First-principles data

formula	space group	functional	computed smallest valence-to-conduction band separation at the same k-point [eV]	experiment
Li3GaN2	Ia-3	DFT-HSE06	3.76	band gap = 4.15 eV (cubic)
Cs2Cd3Te4	Ibam	DFT-HSE06	2.45	band gap = 2.45 eV (single crystal, direct, undoped)